First-principles data

r2SCAN predicts that La₂CoGa₆ (Fm3̄m, No. 225) (remark: the magnetic order is undecided) has a maximum on-site magnetic moment of 0.60 μB, a saturation magnetisation μ_0M_s of 0.00 T, an unsigned degree of spin polarisation at EF of 0.00 % and an energetic preference for ferromagnetism over the lowest-lying alternative ordering of -3 meV per magnetic atom. r2SCAN gives Ti₂Cr₂GaC₃ (P6₃/mmc, No. 194) (remark: the magnetic order is undecided) a maximum on-site magnetic moment of 1.86 μB, a saturation magnetisation μ_0M_s of 0.53 T, an unsigned degree of spin polarisation at EF of 36 % and an energetic preference for ferromagnetism over the lowest-lying alternative ordering of 1 meV per magnetic atom.